Computed values

Cs2YAsSe (P-6m2) | PBE0 | calculated band-gap energy 0.99 eV
WMo2 (P-3m1), Zr substituting for W, 1 in 9 | PET-MAD-S 1.6 (machine-learned potential) | substitution energy -0.04 eV
Zn2SSe (R3m, no. 160), neutral antisite S on the Se sublattice, 28-atom simulation cell, with respect to the elemental phases | MACE-MPA-0 (machine-learned potential) | formation enthalpy -0.20 eV
platinum dialuminide (PtAl2), (110) thin film, ~8 Å thick, outermost Al replaced by In | PBEsol | WF 4.38 eV
TaNbC2 (R-3m) | SevenNet-l3i5 (machine-learned potential) | ΔH_f -0.58 eV per atom
stannite copper cadmium germanium selenide(100) (I-42m, no. 121), 8.6 Å thick | r²SCAN | E_vac − E_VBM 5.68 eV
YTaC2 (R-3m, no. 166), N at the C position, 1-in-14 replacement | SevenNet-l3i5 (machine-learned potential) | substitution energy -1.85 eV
Cd2Ca2AsPCl2 (Pmm2) | PBE (remark: doubtful: the gap is so narrow that the bands may be crossed or inverted) | calculated band-gap energy 0.10 eV
BeFeCo2 (Fm-3m, no. 225) | PBEsol | ΔH_f -0.16 eV per atom
NiCuAl(100) (I4mm, no. 107), 5.8 Å thick | PBE | WF 4.40 eV
hexagonal ReB2 (P63/mmc), (10-10) surface, 10.1 Å film | RPBE (remark: doubtful: it includes the strain energy of another functional's geometry) | surface formation energy 3.01 J/m²
C54 TiGe2 (Fddd), (001) surface, 11.0 Å film | r²SCAN | density of states within about 0.2 eV of the Fermi energy 0.685 states/eV per atom